{"compound": "LaCeIr2Ga6", "space_group": "Amm2", "system": "+2% equibiaxial strain in (001), other strain components zero", "method": "HSE06", "density of states within about 0.2 eV of the Fermi level [states/eV per atom]": 0.582, "energy relative to the unstrained cell [meV/atom]": 8.349, "mean in-plane stress, positive in tension [GPa]": 3.308}